Formula  Space group  Case  Method  Remark  Result  experimental value
NiO$_{2}$  -  ultrathin sheet, 180°-twisted bilayer, O-on-Ni stacking  TASK  -  theoretical band gap E$_{g}$ 1.57 eV  -
Rb$_{2}$CuAuC$_{4}$  P4/mmm, No. 123  1/1 superlattice  N12-SX  -  theoretical band gap E$_{g}$ 2.84 eV  -
LaCuSi  P6$_{3}$/mmc, No. 194  -  HSE06 hybrid DFT  -  ΔH$_{f}$ -0.69 eV atom⁻¹  -
Y3Ru2Cd  P4/mmm  -  PBEsol+DMFT  -  largest local d moment surviving at long times in the paramagnet 0.064 μ_B; highest instantaneous on-site magnetic moment of the d electrons 1.450 μ_B; m*/m$_{band}$ 1.060  -
USTe  P4/nmm, No. 129  -  DFT (PBEsol)  -  cell volume per atom 23.4 Å³/atom  -
Sr$_{2}$AgPdAu$_{8}$  P-6m2, No. 187  1/1 superlattice  DFT (PBEsol)  doubtful  near-Fermi-level density of states (DOS, window half-width ≈ 0.4 eV) 0.297 states/eV per atom  -
CdCoNiIn  F-43m  -  PET-OMat-S (machine-learned potential)  not the ground state  cell volume per atom 15.3 Å³/atom  -
Ti$_{2}$Al$_{3}$Pt$_{3}$  R-3m, No. 166  2/2 superlattice  r²SCAN+SOC  -  theoretical band gap E$_{g}$ 0.00 eV  -
In$_{4}$TeS  C2/m, No. 12  2/2 superlattice  HSE06 hybrid DFT  doubtful: it includes the strain energy of another functional's geometry  ΔH$_{f}$ -0.24 eV atom⁻¹  -
PtAuIn$_{3}$  P2/m, No. 10  1/1 superlattice  LAK  doubtful: it includes the strain energy of another functional's geometry  ΔH$_{f}$ -0.37 eV atom⁻¹  -
MnFeNi4GaSi  P4/mmm  1 + 1 superlattice  DFT (PBEsol)  -  ΔH$_{f}$ -0.32 eV atom⁻¹  -
CaRhGeN  P4/nmm, No. 129  -  r2SCAN meta-GGA  -  cell volume per atom 16.5 Å³/atom  -
NbRu2Al  P4/mmm  -  HSE06 hybrid DFT  doubtful: it includes the strain energy of another functional's geometry  ΔH$_{f}$ -0.85 eV atom⁻¹  -
LiNbO3-type LiTaO$_{3}$  -  -  HSE06 hybrid DFT  -  theoretical band gap E$_{g}$ 5.41 eV  band gap = 4.8 eV
MgAlGaSe4  P222  1 + 1 superlattice  PET-OMAD-S (machine-learned potential)  -  ΔH$_{f}$ -0.84 eV atom⁻¹  -
Cu$_{3}$In  Pmmn, No. 59  -  TM  doubtful: it includes the strain energy of another functional's geometry  ΔH$_{f}$ -0.03 eV atom⁻¹  -
Cd4MgHgSe4Te2  Pmn21  2 + 2 superlattice  HSE06 hybrid DFT  -  theoretical band gap E$_{g}$ 1.23 eV  -
Nb$_{2}$Ir$_{3}$Ru$_{3}$  P-3m1, No. 164  2/2 superlattice  HSE06 hybrid DFT  -  near-Fermi-level density of states (DOS, window half-width ≈ 0.4 eV) 0.676 states/eV per atom  -
YSn  Cmcm  -  DFT-LDA  doubtful: it includes the strain energy of another functional's geometry  ΔH$_{f}$ -0.83 eV atom⁻¹  -
Hf$_{4}$Co$_{2}$NiPd  Pmm2, No. 25  2/2 superlattice  DFT (PBEsol)  -  near-Fermi-level density of states (DOS, window half-width ≈ 0.4 eV) 0.722 states/eV per atom  -
ZrTaSiGe$_{3}$  Pmm2, No. 25  1/1 superlattice  PET-MAD-S 1.6 (machine-learned potential)  -  cell volume per atom 16.7 Å³/atom  -
MgHf$_{2}$In  P4/mmm, No. 123  -  DFT (PBEsol)  -  near-Fermi-level density of states (DOS, window half-width ≈ 0.4 eV) 0.823 states/eV per atom  -
La$_{2}$S$_{3}$  P2$_{1}$/m, No. 11  -  HSE06 hybrid DFT  -  50th-percentile optical transition energy 6.072 eV  -
BaAg$_{2}$As$_{2}$  I4/mmm, No. 139  -  r2SCAN meta-GGA  -  theoretical band gap E$_{g}$ 0.00 eV  -
Fe$_{3}$Ru  P6$_{3}$/mmc, No. 194  -  SevenNet-0 (machine-learned potential)  -  C44 41.22 GPa; highest Γ-point phonon frequency of the simulation cell 286.5 1/cm; ν$_{VRH}$ 0.367; polycrystalline longitudinal elastic wave velocity v$_{l}$ 4.546 km/s; v$_{t}$ (polycrystal) 2.082 km/s; Debye temperature from elastic constants 306.4 K  -
MnPtNi$_{2}$  I-4m2, No. 119  -  DFT-LDA  not the ground state  near-Fermi-level density of states (DOS, window half-width ≈ 0.4 eV) 1.606 states/eV per atom; spin polarisation in the vicinity of the Fermi level 26.17 %; maximum atom-resolved spin moment 3.111 μ_B  -
Zr8NiPtGa2  P422  -  HSE03  -  theoretical band gap E$_{g}$ 0.00 eV  -
VMoWSi$_{3}$C$_{6}$  P3m1, No. 156  1/1 superlattice  HSE06 hybrid DFT  -  near-Fermi-level density of states (DOS, window half-width ≈ 0.4 eV) 0.281 states/eV per atom  -
Tm2PdPtSb2  P-4m2  1 + 1 superlattice  HSE06 hybrid DFT  -  maximum atom-resolved spin moment 1.978 μ_B  -
PbZnSe2  -  sheet  HSEsol  -  theoretical band gap E$_{g}$ 1.08 eV  -
Ti2Ni  I4/mmm  -  HSE06 hybrid DFT  -  theoretical band gap E$_{g}$ 0.00 eV  -
Nb$_{3}$Sb  Pm-3n, No. 223  -  MS2  -  near-Fermi-level density of states (DOS, window half-width ≈ 0.4 eV) 0.726 states/eV per atom  -